Ga4Bi3As (P-43m) / r2SCAN+rVV10 / gallium electric field gradient (V_zz) -0.28 ×10²¹ V/m² / η_Q(Ga) 0.00 / magnitude of the Ga quadrupole coupling constant 1.17 MHz / maximum gallium nuclear quadrupole resonance (NQR) frequency 0.587 MHz / bismuth electric field gradient (V_zz) -5.45 ×10²¹ V/m² / η_Q(Bi) 0.00
Sc2WRu3 (Cmmm) / r2SCAN meta-GGA / scandium electric field gradient (V_zz) -0.59 ×10²¹ V/m² / η_Q(Sc) 0.03 / magnitude of the Sc quadrupole coupling constant 3.13 MHz / maximum scandium nuclear quadrupole resonance (NQR) frequency 0.672 MHz / tungsten electric field gradient (V_zz) 5.02 ×10²¹ V/m² / η_Q(W) 0.62